crystal & symmetry & functional & remark & result \\
\hline
Al$_4$Co$_5$Ge & P4/mmm, tetragonal & MACE-MPA-0 (machine-learned potential) & - & shear modulus (Hill average) 101.1 GPa; Young's modulus (Hill average) 258.1 GPa; elastic constant C11 289.4 GPa; elastic constant C12 147.6 GPa; elastic constant C13 140.1 GPa; elastic constant C33 295.9 GPa \\
PtZr$_3$S$_4$Se$_2$Te$_2$ & P1, triclinic & rVV10 & - & shear modulus (Hill average) 15.20 GPa; Young's modulus (Hill average) 39.28 GPa; Poisson's ratio (Hill average) 0.292 \\
NiTlF$_6$ & R$\bar{3}$, rhombohedral & PET-OMat-S (machine-learned potential) & - & shear modulus (Hill average) 23.77 GPa; Young's modulus (Hill average) 56.82 GPa; elastic constant C11 59.50 GPa; elastic constant C12 -2.21 GPa; elastic constant C13 28.57 GPa; elastic constant C33 72.93 GPa \\
RhZrLiSi & F$\bar{4}$3m, cubic & PET-MAD-S 1.6 (machine-learned potential) & - & shear modulus (Hill average) 53.94 GPa; Young's modulus (Hill average) 142.9 GPa; elastic constant C11 180.0 GPa; elastic constant C12 113.5 GPa; elastic constant C44 74.64 GPa; Poisson's ratio (Hill average) 0.325 \\
NbTa$_3$N$_4$ & P$\bar{6}$m2, hexagonal & PET-MAD-S 1.6 (machine-learned potential) & - & shear modulus (Hill average) 221.0 GPa; Young's modulus (Hill average) 521.3 GPa; elastic constant C11 547.7 GPa; elastic constant C12 141.6 GPa; elastic constant C13 89.18 GPa; elastic constant C33 712.6 GPa \\
TaNiSb & P63/mmc & PBEsol & - & shear modulus (Hill average) 46.42 GPa; Young's modulus (Hill average) 128.4 GPa; Drude plasma energy (mean over directions) 3.446 eV; Drude plasma energy (in the basal plane) 3.467 eV; resistivity times mean free path, ρλ (mean over directions) 14.21 10⁻¹⁶ Ω m²; resistivity times mean free path, ρλ (in the basal plane) 13.78 10⁻¹⁶ Ω m² \\
Zn$_6$S$_3$Te$_2$Se & C2, monoclinic & PET-OMat-S (machine-learned potential) & - & shear modulus (Hill average) 27.07 GPa; Young's modulus (Hill average) 69.77 GPa; highest zone-centre vibration of the computed cell 272.8 cm⁻¹; energy of mixing from Zn2STe and Zn2SSe in the P-4m2 structure 4.062 meV/atom; Poisson's ratio (Hill average) 0.289; longitudinal speed of sound in a polycrystal 4.358 km/s \\
AgPt$_6$Mg & Fm$\bar{3}$m, cubic & LDA & - & shear modulus (Hill average) 77.12 GPa; Young's modulus (Hill average) 209.3 GPa; elastic constant C11 310.3 GPa; elastic constant C12 210.3 GPa; elastic constant C44 103.1 GPa; Poisson's ratio (Hill average) 0.357 \\
Al$_2$PtTi$_6$ & P$\bar{6}$2m, hexagonal & PET-OMAD-S (machine-learned potential) & - & shear modulus (Hill average) 58.59 GPa; Young's modulus (Hill average) 150.1 GPa; elastic constant C11 204.8 GPa; elastic constant C12 85.78 GPa; elastic constant C13 78.73 GPa; elastic constant C33 146.5 GPa \\
ZnFrI$_3$ & P6$_3$/mmc, hexagonal & PET-MAD-S 1.6+D3(BJ) (machine-learned potential) & - & shear modulus (Hill average) 8.44 GPa; Young's modulus (Hill average) 21.80 GPa; elastic constant C11 33.43 GPa; elastic constant C12 12.25 GPa; elastic constant C13 5.78 GPa; elastic constant C33 42.92 GPa \\
NaTlIn2Cl4 & P2/m & SevenNet-0 (machine-learned potential) & - & shear modulus (Hill average) 6.65 GPa; Young's modulus (Hill average) 18.16 GPa; Poisson's ratio (Hill average) 0.365; longitudinal speed of sound in a polycrystal 2.787 km/s; transverse speed of sound in a polycrystal 1.286 km/s; elastic Debye temperature 137.5 K \\
Zn$_4$Cd$_2$Se$_4$STe & P1, triclinic & PET-MAD-S 1.6 (machine-learned potential) & - & shear modulus (Hill average) 22.29 GPa; Young's modulus (Hill average) 58.93 GPa; Poisson's ratio (Hill average) 0.322; longitudinal speed of sound in a polycrystal 3.991 km/s; transverse speed of sound in a polycrystal 2.046 km/s; elastic Debye temperature 233.4 K \\
HgCs$_2$GeSe$_4$ & I$\bar{4}$2m, tetragonal & PET-OMAD-S (machine-learned potential) & - & shear modulus (Hill average) 9.20 GPa; Young's modulus (Hill average) 23.90 GPa; elastic constant C11 33.19 GPa; elastic constant C12 10.51 GPa; elastic constant C13 6.68 GPa; elastic constant C33 71.89 GPa \\
Al$_4$Ag$_3$CuMg$_4$ & P2/m, monoclinic & EAM (force field) & - & shear modulus (Hill average) 27.70 GPa; Young's modulus (Hill average) 74.62 GPa; highest zone-centre vibration of the computed cell 352.3 cm⁻¹; energy of mixing from MgCuAl and MgAgAl in the Imma structure -0.726 meV/atom; Poisson's ratio (Hill average) 0.347; longitudinal speed of sound in a polycrystal 5.139 km/s \\
Cu$_2$Pd$_2$Pt$_2$FeCr & C222, orthorhombic & PET-OMat-S (machine-learned potential) & not the ground state & shear modulus (Hill average) 70.69 GPa; Young's modulus (Hill average) 186.4 GPa; highest zone-centre vibration of the computed cell 241.1 cm⁻¹; energy of mixing from FePtPdCu and CrPtPdCu in the I-4m2 structure 5.968 meV/atom; Poisson's ratio (Hill average) 0.319; longitudinal speed of sound in a polycrystal 4.620 km/s \\
TaNa$_3$Se$_4$ & I$\bar{4}$2m, tetragonal & MACE-MPA-0 (machine-learned potential) & - & shear modulus (Hill average) 5.15 GPa; Young's modulus (Hill average) 14.34 GPa; elastic constant C11 28.83 GPa; elastic constant C12 19.79 GPa; elastic constant C13 19.44 GPa; elastic constant C33 25.53 GPa \\